First-principles data

1. CuHg2GaTe4 (Cm): DFT (PBEsol) Hill shear modulus 17.37 GPa, Hill Young's modulus EH 46.14 GPa, νH 0.328, longitudinal acoustic velocity (polycrystalline average) 3.082 km/s, speed of sound (shear waves, polycrystal) 1.560 km/s, Debye temperature from elastic constants 166.8 K
2. HfSiO4 (I4_1/amd): r2SCAN meta-GGA lowest optical-branch frequency at the BZ center (negative for an imaginary mode) 144.4 cm^-1, average ε∞ 3.707, long-wavelength index of refraction (isotropic average) 1.925, optical anisotropy Δn (ne − no) 0.053; vs measured: HfSiO4 (phase not stated): electronic permittivity = 3.8
3. ZrBa2Li2S5 (C2/m): DFT (PBEsol) lowest optical-branch frequency at the BZ center (negative for an imaginary mode) 46.65 cm^-1
4. MoGeSi (Cmmm): rev-vdW-DF2 mean atomic volume 14.7 Å3/atom